DFT results

According to PBE+D3(BJ), the magnesium metasilicate (100) surface in C2/m (20.7 Å film) has an electron affinity of 3.16 eV.
At the LAK level, an ultrathin sheet of Sb4SeTe5 in C2/m (1 layer) shows an electron affinity of 4.01 eV.
According to DFT-PBEsol, the (0001) surface of corundum-type In2O3 in R-3c (9.7 Å film) has an electron affinity of 5.11 eV. When In2O3 (Ia-3) is measured, the electron affinity is 4.5 eV.
At the HSE06@PBE level, the wurtzite zinc telluride (11-20) surface in P6_3mc (8.6 Å film) shows an electron affinity of 2.85 eV. As measured, ZnTe (cubic, F-43m) has an electron affinity of 3.53 eV (298 K).
At the r2SCAN+D3(BJ)-ATM level, the KNa2AsO4 (100) surface in I-42m (8.6 Å film) shows an electron affinity of 2.68 eV.
At the DFT-PBE level, the B2AsSb (11-20) surface in R3m (3.6 Å film) shows an electron affinity of 4.07 eV.
At the RPBE+D3 level, an ultrathin sheet of MgZnCl4 (magnesium zinc chloride) in P2/m (1 layer) shows an electron affinity of 3.13 eV.
According to DFT-r2SCAN, Cd substituting for Mg in a sheet of MgH2O2 (1 in 7) has an electron affinity of 0.85 eV.
At the DFT-HSE06 level, a sheet of ScBiSb2Se6 (remark: doubtful) shows an electron affinity of 4.84 eV.
According to DFT-PBEsol, the (110) surface of Cs2GeF6 in Fm-3m (13.0 Å film) has an electron affinity of 2.16 eV.
According to PBE+D3(BJ), the zinc(II) oxide (10-10) surface (11.2 Å film) has an electron affinity of 4.83 eV. Experimentally, the (10-10) surface of ZnO (P63mc) has an electron affinity of 4.6 eV (single crystal, (10-10) face, sputtered and annealed, extrapolated to time zero after annealing, ARUPS).
According to HSE06@PBE, the Ga2PAs (11-20) surface in P3m1 (5.9 Å film) has an electron affinity of 4.31 eV.